DFT results

## isolated neutral Ar–Nb diatomic system, lowest electronic state obtained, classical binary collision, repulsive part of the potential only, energy in the centre-of-mass frame
scalar-relativistic PBE0 results
remark: not checked against measurements
momentum-transfer cross section (at 100 eV): 4.17 Å²
momentum-transfer cross section (at 300 eV): 2.48 Å²
momentum-transfer cross section (at 1000 eV): 1.25 Å²
momentum-transfer cross section (at 3000 eV): 0.598 Å²

## isolated neutral B–Os diatomic system, lowest electronic state obtained, classical binary collision, repulsive part of the potential only, energy in the centre-of-mass frame
scalar-relativistic MP2 results
remark: not checked against measurements
momentum-transfer cross section (at 100 eV): 2.49 Å²
momentum-transfer cross section (at 300 eV): 1.48 Å²
momentum-transfer cross section (at 1000 eV): 0.720 Å²
momentum-transfer cross section (at 3000 eV): 0.330 Å²

## isolated neutral Ar–Sc diatomic system, lowest electronic state obtained, classical binary collision, repulsive part of the potential only, energy in the centre-of-mass frame
scalar-relativistic PBE0 results
remark: not checked against measurements
momentum-transfer cross section (at 100 eV): 3.58 Å²
momentum-transfer cross section (at 300 eV): 2.00 Å²
momentum-transfer cross section (at 1000 eV): 0.938 Å²
momentum-transfer cross section (at 3000 eV): 0.413 Å²

## isolated neutral N–Pb diatomic system, lowest electronic state obtained, classical binary collision, repulsive part of the potential only, energy in the centre-of-mass frame
scalar-relativistic ωB97M-V results
remark: not checked against measurements
momentum-transfer cross section (at 100 eV): 3.19 Å²
momentum-transfer cross section (at 300 eV): 1.90 Å²
momentum-transfer cross section (at 1000 eV): 0.960 Å²
momentum-transfer cross section (at 3000 eV): 0.454 Å²